Relaxed structures from a DFT study of the Sb vacancy at the Al core of the 30° Shockley partial in AlSb (F-43m)

They can include metastable forms and reference structures, such as a clean host or a free molecule. Learned potentials proposed many of the starting structures, and made any amorphous part.

The defect in the dipole's cell (Al288Sb287, charge -1), relaxed in r2SCAN:
575
Lattice="23.3494 -21.4254 1.0394 22.1577 21.4254 -0.9375 0 0 17.4789" pbc="T T T"
Sb 13.606 10.255 -0.4
Al 31.302 11.113 -0.335
Al 16.135 11.185 -0.288
Sb 16.138 13.879 -0.298
Sb 18.732 6.694 -0.211
Sb 26.322 6.661 -0.168
Al 28.841 7.539 -0.228
Al 21.264 7.572 -0.171
Sb 21.222 10.248 -0.197
Sb 28.793 10.214 -0.239
Al 23.752 11.123 -0.187
Sb 23.741 13.8 -0.159
Al 18.685 14.74 -0.19
Al 26.263 14.681 -0.187
Sb 23.887 3.107 -0.075
Al 18.81 4.02 -0.13
Al 26.409 3.986 -0.098
Sb 18.731 17.42 -0.13
Sb 26.281 17.358 -0.111
Al 21.278 18.298 -0.073
Sb 14.12 -0.486 0.139
Sb 21.509 -0.445 0.071
Al 24.029 0.434 0.059
Al 16.579 0.461 0.055
Al 21.648 -3.118 0.191
Al 14.136 -3.168 0.298
Al 29.255 -3.133 0.276
Sb 31.9 -7.573 0.43
Sb 34.445 -3.926 0.424
Al 11.678 -6.87 0.495
Al 34.43 -6.615 0.531
Sb 11.704 -4.239 0.504
Sb 9.133 -7.652 0.637
Al 6.629 -3.164 0.763
Al 37.002 -3.017 0.84
Sb 6.681 -0.468 0.919
Al 4.229 0.478 1.024
Sb 44.796 -0.441 1.108
Al 42.265 0.464 1.12
Sb 37.149 -0.343 1.184
Sb 4.602 3.134 1.31
Al 7.17 4.004 1.39
Sb 7.234 6.684 1.493
Al 37.571 4.093 1.591
Sb 37.613 6.756 1.645
Al 9.785 7.545 1.702
Sb 12.441 3.073 1.827
Sb 35.076 3.24 1.808
Al 32.617 7.555 1.776
Sb 32.578 10.23 1.817
Al 12.338 11.173 1.763
Sb 30.115 6.644 1.941
Sb 14.912 6.687 1.87
Sb 17.415 10.273 1.912
Sb 10.424 -0.67 1.995
Al 14.972 4.009 1.957
Al 30.211 3.962 1.999
Sb 22.533 6.677 2.025
Al 17.445 7.591 1.954
Al 25.061 7.551 2.018
Sb 25.011 10.227 1.997
Al 27.534 11.102 1.955
Al 19.951 11.151 1.98
Sb 19.95 13.831 2
Sb 27.511 13.777 1.984
Al 22.484 14.707 2.031
Sb 20.09 3.124 2.081
Sb 27.689 3.095 2.086
Al 22.618 4.002 2.099
Sb 22.525 17.386 2.107
Al 25.054 18.278 2.098
Sb 25.327 -0.458 2.247
Sb 32.729 -0.475 2.186
Al 27.848 0.422 2.217
Al 22.902 -17.394 2.338
Sb 17.747 -0.442 2.3
Al 12.814 0.446 2.255
Al 20.261 0.454 2.261
Sb 20.381 -18.292 2.364
Sb 22.983 -14.716 2.43
Al 25.51 -13.828 2.446
Sb 22.925 -4.01 2.386
Al 17.877 -3.117 2.407
Al 25.449 -3.13 2.398
Al 17.964 -13.796 2.495
Sb 25.538 -11.15 2.481
Sb 17.971 -11.125 2.528
Al 28.071 -10.266 2.531
Al 20.487 -10.242 2.48
Sb 20.464 -7.568 2.466
Sb 28.063 -7.59 2.507
Al 15.414 -6.704 2.547
Al 22.985 -6.683 2.453
Sb 15.374 -4.027 2.498
Sb 30.56 -4.023 2.496
Al 33.093 -3.095 2.549
Al 30.597 -6.697 2.589
Al 10.386 -3.286 2.614
Al 35.064 0.689 2.588
Sb 33.16 -11.186 2.692
Al 12.93 -10.291 2.669
Sb 12.914 -7.626 2.706
Sb 35.706 -7.56 2.742
Al 7.869 -6.775 2.838
Al 38.248 -6.673 2.946
Sb 7.873 -4.106 2.9
Sb 38.296 -3.994 3.007
Al 8.137 0.448 2.998
Al 40.857 -3.124 3.128
Sb 3.038 -0.462 3.207
Al 0.537 0.459 3.243
Sb 41.121 -0.454 3.338
Al 38.622 0.423 3.337
Sb 8.494 3.073 3.56
Sb 38.803 3.113 3.716
Al 11.073 3.907 3.943
Sb 11.071 6.611 3.918
Al 36.368 7.617 3.851
Al 33.885 4.159 4.01
Sb 33.84 6.8 3.998
Al 13.606 7.555 4.031
Sb 13.605 10.248 3.973
Al 31.323 11.097 4.031
Al 28.861 7.538 4.137
Sb 28.805 10.215 4.126
Al 16.143 11.149 4.095
Sb 16.157 13.83 4.107
Sb 16.264 3.118 4.184
Sb 31.446 3.089 4.203
Al 18.8 4.016 4.243
Sb 18.722 6.695 4.16
Sb 26.339 6.66 4.201
Al 21.257 7.574 4.2
Sb 21.218 10.253 4.173
Al 23.749 11.131 4.183
Sb 23.743 13.811 4.211
Al 18.695 14.714 4.198
Al 26.271 14.692 4.183
Sb 23.905 3.11 4.294
Al 26.429 3.984 4.271
Sb 18.745 17.39 4.282
Sb 26.311 17.375 4.26
Al 21.282 18.283 4.315
Sb 21.567 -0.442 4.439
Al 24.085 0.44 4.435
Al 31.553 0.397 4.408
Sb 24.151 -18.292 4.516
Al 26.688 -17.393 4.54
Sb 29.047 -0.468 4.462
Al 16.417 0.454 4.451
Al 19.14 -17.39 4.568
Sb 26.774 -14.716 4.634
Al 21.727 -13.819 4.624
Sb 24.253 -7.578 4.646
Sb 19.15 -4.009 4.589
Sb 26.732 -4.024 4.603
Al 21.663 -3.116 4.563
Al 29.264 -3.133 4.649
Sb 13.883 -0.467 4.563
Sb 19.211 -14.71 4.659
Al 29.313 -13.83 4.707
Sb 21.745 -11.14 4.661
Sb 29.353 -11.148 4.73
Al 24.27 -10.254 4.662
Al 16.716 -10.247 4.725
Sb 16.694 -7.577 4.717
Al 19.206 -6.682 4.653
Al 26.784 -6.698 4.677
Al 14.092 -3.138 4.671
Sb 14.211 -11.152 4.822
Sb 31.91 -7.565 4.796
Sb 34.476 -3.918 4.795
Al 31.894 -10.257 4.852
Al 11.617 -6.698 4.871
Al 34.446 -6.619 4.895
Sb 11.582 -3.999 4.886
Sb 9.13 -7.65 5.004
Al 6.686 -3.169 5.13
Al 37.062 -3.101 5.212
Sb 6.934 -0.482 5.236
Al 35.131 0.699 5.208
Al 4.392 0.446 5.366
Sb 44.81 -0.46 5.523
Sb 37.47 -0.473 5.574
Al 42.322 0.461 5.576
Sb 4.623 3.118 5.67
Al 7.183 3.993 5.739
Al 37.619 4.088 5.928
Sb 7.24 6.676 5.85
Sb 37.633 6.751 6.009
Sb 35.143 3.211 6.134
Al 9.788 7.543 6.065
Al 12.335 11.174 6.132
Sb 12.4 3.047 6.219
Sb 14.899 6.667 6.244
Al 32.608 7.586 6.23
Sb 32.576 10.253 6.222
Al 14.948 3.984 6.335
Sb 30.11 6.66 6.329
Al 17.436 7.578 6.333
Sb 17.411 10.261 6.303
Al 27.535 11.094 6.322
Sb 20.097 3.126 6.445
Al 30.196 3.982 6.384
Sb 22.537 6.678 6.39
Al 25.065 7.549 6.383
Sb 25.011 10.224 6.363
Al 19.948 11.143 6.358
Sb 19.951 13.822 6.391
Sb 27.507 13.768 6.354
Al 22.484 14.705 6.408
Sb 33.017 -0.394 6.549
Sb 27.685 3.096 6.477
Al 22.626 4.003 6.466
Sb 22.526 17.384 6.494
Al 25.056 18.282 6.466
Sb 17.775 -0.446 6.602
Al 20.281 0.456 6.594
Sb 20.381 -18.286 6.741
Al 22.901 -17.388 6.714
Sb 25.336 -0.453 6.658
Al 27.861 0.426 6.665
Sb 22.984 -14.71 6.801
Al 25.509 -13.816 6.817
Sb 20.467 -7.566 6.842
Al 22.989 -6.681 6.826
Sb 15.376 -4.032 6.838
Sb 22.931 -4.006 6.76
Al 17.878 -3.119 6.762
Al 25.457 -3.127 6.771
Al 12.662 0.428 6.804
Al 17.98 -13.795 6.861
Sb 17.977 -11.124 6.901
Sb 25.543 -11.138 6.85
Al 28.077 -10.253 6.903
Al 20.493 -10.24 6.853
Sb 28.078 -7.573 6.875
Al 15.421 -6.706 6.902
Sb 30.595 -3.994 6.86
Al 33.132 -3.053 6.915
Al 12.932 -10.289 7.004
Sb 12.918 -7.627 7
Al 30.616 -6.676 6.955
Sb 33.16 -11.187 7.06
Sb 35.699 -7.557 7.119
Al 7.865 -6.791 7.214
Al 10.36 -3.283 7.187
Al 38.249 -6.701 7.337
Sb 7.853 -4.125 7.302
Sb 38.296 -4.028 7.416
Al 40.844 -3.127 7.523
Sb 3.069 -0.456 7.531
Al 7.982 0.476 7.548
Al 0.557 0.454 7.622
Sb 10.358 -0.665 7.801
Sb 41.089 -0.452 7.762
Al 38.616 0.509 7.777
Sb 8.454 3.104 7.949
Sb 38.801 3.17 8.107
Al 36.372 7.625 8.212
Al 11.049 3.923 8.324
Sb 11.061 6.621 8.29
Sb 13.604 10.248 8.341
Al 33.943 3.976 8.399
Sb 33.892 6.666 8.379
Al 13.602 7.557 8.4
Al 31.305 11.107 8.419
Sb 16.283 3.119 8.55
Sb 18.73 6.697 8.531
Al 28.846 7.535 8.521
Sb 21.221 10.248 8.546
Sb 28.795 10.21 8.502
Al 16.136 11.164 8.481
Sb 16.14 13.852 8.518
Sb 31.449 3.109 8.589
Al 18.809 4.023 8.608
Sb 26.325 6.66 8.575
Al 21.263 7.573 8.568
Al 23.751 11.123 8.552
Sb 23.74 13.8 8.583
Al 18.683 14.726 8.58
Al 26.262 14.679 8.552
Sb 26.279 17.357 8.632
Sb 23.896 3.108 8.668
Al 26.419 3.986 8.654
Sb 18.721 17.406 8.687
Al 21.271 18.289 8.702
Sb 21.522 -0.441 8.817
Sb 29.242 -0.446 8.838
Al 24.047 0.436 8.818
Al 16.575 0.462 8.792
Al 31.802 0.46 8.793
Sb 24.16 -18.295 8.884
Al 26.698 -17.397 8.9
Al 21.653 -3.114 8.931
Sb 14.116 -0.486 8.876
Al 19.154 -17.381 8.953
Sb 19.219 -14.703 9.033
Sb 26.776 -14.719 8.995
Al 21.734 -13.813 8.997
Sb 21.755 -11.135 9.032
Al 24.277 -10.246 9.033
Sb 24.267 -7.569 9.014
Al 19.194 -6.679 9.023
Al 26.797 -6.683 9.045
Sb 19.136 -4.003 8.959
Sb 26.753 -4.006 8.968
Al 14.134 -3.168 9.037
Al 29.29 -3.121 9.016
Al 29.318 -13.841 9.07
Sb 29.353 -11.156 9.097
Al 16.707 -10.247 9.094
Sb 16.678 -7.573 9.088
Sb 14.19 -11.13 9.188
Al 31.891 -10.261 9.221
Sb 31.903 -7.568 9.166
Al 11.676 -6.869 9.233
Sb 11.702 -4.238 9.241
Sb 34.45 -3.911 9.18
Al 34.432 -6.613 9.272
Sb 9.134 -7.657 9.38
Al 6.628 -3.165 9.502
Al 37.035 -3.11 9.606
Sb 6.676 -0.469 9.663
Al 4.223 0.476 9.775
Sb 37.322 -0.457 9.859
Sb 44.795 -0.452 9.921
Al 42.264 0.449 10.015
Sb 4.598 3.132 10.051
Al 7.167 4.003 10.129
Sb 7.23 6.682 10.232
Al 37.616 4.119 10.343
Sb 37.632 6.775 10.377
Al 9.782 7.542 10.441
Al 12.333 11.17 10.499
Sb 12.44 3.074 10.565
Sb 35.167 3.167 10.625
Sb 14.91 6.686 10.61
Al 32.626 7.554 10.575
Sb 32.582 10.23 10.579
Sb 10.424 -0.67 10.728
Al 14.97 4.009 10.696
Sb 30.118 6.655 10.699
Al 17.444 7.586 10.702
Sb 25.011 10.227 10.735
Sb 17.416 10.266 10.674
Al 19.952 11.147 10.728
Al 27.533 11.103 10.693
Sb 27.514 13.776 10.72
Sb 20.087 3.123 10.817
Sb 27.696 3.095 10.843
Al 22.615 4.003 10.836
Al 30.212 3.977 10.797
Sb 22.531 6.677 10.763
Al 25.057 7.552 10.757
Sb 19.953 13.825 10.761
Al 22.485 14.702 10.779
Al 25.057 18.275 10.845
Sb 22.53 17.378 10.867
Sb 17.74 -0.443 11.036
Sb 25.374 -0.449 10.997
Al 12.813 0.447 10.992
Al 27.915 0.424 10.999
Al 20.252 0.454 10.994
Sb 20.392 -18.297 11.117
Al 22.912 -17.396 11.086
Sb 22.938 -4.002 11.122
Al 17.876 -3.116 11.145
Al 25.465 -3.122 11.135
Sb 33.02 -0.411 11.111
Sb 22.985 -14.716 11.173
Al 17.985 -13.789 11.234
Al 25.512 -13.826 11.186
Sb 25.542 -11.145 11.22
Al 20.496 -10.235 11.219
Sb 20.472 -7.562 11.204
Sb 28.072 -7.578 11.245
Al 22.994 -6.677 11.191
Sb 15.373 -4.027 11.236
Sb 30.574 -4 11.234
Sb 17.98 -11.119 11.265
Al 28.074 -10.259 11.27
Al 15.415 -6.703 11.285
Al 30.606 -6.682 11.327
Al 33.114 -3.092 11.338
Sb 33.156 -11.19 11.432
Al 12.931 -10.287 11.406
Sb 12.914 -7.623 11.443
Al 10.387 -3.285 11.352
Sb 35.69 -7.565 11.486
Al 35.501 0.627 11.474
Al 7.869 -6.772 11.576
Sb 7.875 -4.104 11.636
Al 38.207 -6.619 11.731
Al 8.144 0.45 11.733
Sb 38.176 -3.929 11.886
Al 40.756 -3.106 11.909
Sb 3.043 -0.466 11.966
Al 0.542 0.453 12.029
Sb 40.891 -0.423 12.186
Al 38.354 0.57 12.183
Sb 8.495 3.075 12.298
Sb 38.835 3.207 12.489
Al 36.368 7.621 12.587
Al 11.074 3.909 12.682
Sb 11.071 6.613 12.657
Sb 13.603 10.253 12.712
Al 33.966 4.043 12.84
Sb 33.874 6.712 12.761
Al 13.606 7.559 12.771
Al 31.317 11.112 12.775
Al 16.133 11.172 12.844
Sb 16.261 3.118 12.922
Sb 18.723 6.687 12.902
Sb 26.331 6.664 12.939
Al 28.85 7.549 12.883
Al 21.257 7.569 12.939
Sb 21.223 10.246 12.914
Sb 28.801 10.224 12.867
Al 23.752 11.126 12.922
Sb 16.137 13.86 12.863
Al 18.678 14.736 12.941
Al 26.277 14.689 12.921
Sb 23.895 3.11 13.03
Sb 31.477 3.084 12.975
Al 18.798 4.011 12.982
Al 26.415 3.988 13.013
Sb 23.752 13.805 12.951
Sb 18.713 17.415 13.03
Sb 26.324 17.371 12.998
Al 21.259 18.287 13.057
Sb 29.171 -0.452 13.226
Sb 21.556 -0.445 13.167
Al 24.07 0.439 13.155
Al 16.412 0.454 13.188
Sb 24.152 -18.295 13.268
Al 19.184 -17.368 13.322
Al 26.688 -17.396 13.283
Sb 19.15 -4.01 13.326
Sb 26.741 -4.013 13.341
Al 21.664 -3.118 13.297
Sb 13.879 -0.467 13.301
Al 31.724 0.403 13.298
Sb 19.222 -14.691 13.406
Sb 26.768 -14.72 13.375
Al 21.736 -13.806 13.367
Al 29.306 -13.839 13.446
Sb 21.752 -11.129 13.402
Al 24.275 -10.246 13.402
Sb 24.26 -7.57 13.385
Al 19.206 -6.683 13.39
Al 26.791 -6.689 13.417
Al 14.092 -3.138 13.41
Al 29.275 -3.125 13.397
Sb 29.339 -11.161 13.469
Al 16.716 -10.249 13.462
Sb 16.693 -7.578 13.454
Sb 31.877 -7.595 13.538
Sb 14.208 -11.15 13.556
Al 31.876 -10.277 13.591
Al 11.618 -6.697 13.611
Al 34.403 -6.663 13.639
Sb 11.582 -3.998 13.625
Sb 34.382 -3.998 13.559
Sb 9.129 -7.639 13.745
Al 6.694 -3.167 13.868
Al 36.745 -2.684 13.947
Sb 6.955 -0.482 13.974
Al 4.419 0.446 14.104
Al 36.453 0.026 14.212
Sb 44.743 -0.455 14.274
Al 42.227 0.456 14.356
Sb 4.63 3.119 14.41
Al 7.188 3.996 14.479
Sb 7.243 6.678 14.589
Al 37.565 4.129 14.693
Sb 35.26 2.849 14.825
Sb 37.621 6.782 14.752
Al 9.79 7.547 14.804
Al 32.61 7.583 14.947
Sb 32.575 10.25 14.949
Al 12.338 11.182 14.873
Sb 12.401 3.048 14.959
Sb 14.899 6.668 14.984
Sb 17.414 10.259 15.032
Al 14.949 3.985 15.075
Al 30.186 3.986 15.125
Sb 22.534 6.675 15.13
Sb 30.106 6.665 15.062
Al 17.436 7.576 15.07
Al 25.06 7.55 15.122
Sb 25.011 10.224 15.103
Al 19.95 11.144 15.092
Al 27.532 11.099 15.063
Sb 19.956 13.823 15.115
Sb 27.509 13.771 15.096
Al 22.488 14.703 15.14
Sb 20.092 3.122 15.183
Sb 27.673 3.096 15.204
Al 22.619 4.001 15.203
Sb 22.537 17.381 15.215
Al 25.065 18.281 15.196
Sb 17.769 -0.449 15.339
Al 20.274 0.452 15.326
Sb 25.306 -0.459 15.368
Sb 33.285 -0.401 15.361
Al 27.822 0.42 15.354
Sb 20.38 -18.291 15.501
Al 22.897 -17.388 15.462
Sb 22.979 -14.711 15.545
Sb 22.926 -4.009 15.498
Al 17.878 -3.121 15.499
Al 25.451 -3.13 15.506
Al 12.666 0.429 15.546
Al 17.975 -13.79 15.605
Al 25.504 -13.82 15.559
Sb 17.974 -11.12 15.641
Sb 25.536 -11.143 15.591
Al 28.069 -10.262 15.644
Al 20.49 -10.238 15.592
Sb 20.465 -7.565 15.58
Sb 28.065 -7.585 15.618
Al 15.42 -6.708 15.64
Al 22.986 -6.683 15.564
Sb 15.376 -4.033 15.577
Sb 30.558 -4.018 15.613
Al 12.931 -10.292 15.744
Sb 12.918 -7.629 15.739
Al 30.6 -6.691 15.7
Al 33.069 -3.039 15.666
Sb 33.161 -11.185 15.799
Sb 35.694 -7.552 15.856
Al 10.364 -3.282 15.929
Al 7.865 -6.783 15.954
Al 38.203 -6.561 16.038
Sb 7.856 -4.119 16.043
Sb 38.184 -3.852 16.052
Al 40.761 -3.062 16.235
Sb 3.085 -0.457 16.253
Al 0.577 0.456 16.323
Al 7.992 0.479 16.288
Al 38.205 0.605 16.279
Sb 10.364 -0.665 16.545
Sb 40.801 -0.374 16.456
Sb 8.459 3.107 16.689
Sb 38.775 3.195 16.852
Al 33.968 3.905 16.986
Sb 11.064 6.625 17.03
Al 36.35 7.617 16.957
Al 11.053 3.926 17.064
Sb 33.882 6.618 17.063
Al 13.604 7.562 17.141
Sb 16.284 3.118 17.29
Sb 31.454 3.062 17.278
Al 31.677 0.376 17.356
Sb 29.129 -0.467 17.523
Sb 24.167 -18.294 17.622
Al 26.702 -17.395 17.638
Al 19.127 -17.372 17.692
Sb 26.778 -14.718 17.735
Al 21.724 -13.812 17.738
Sb 19.132 -4.007 17.699
Sb 26.726 -4.023 17.713
Sb 19.208 -14.697 17.776
Al 29.319 -13.842 17.81
Sb 29.352 -11.158 17.837
Sb 21.747 -11.136 17.772
Al 16.699 -10.251 17.834
Al 24.27 -10.252 17.774
Sb 16.674 -7.577 17.828
Sb 24.255 -7.577 17.756
Al 19.19 -6.682 17.763
Al 26.783 -6.696 17.787
Sb 14.182 -11.136 17.932
Al 31.891 -10.263 17.96
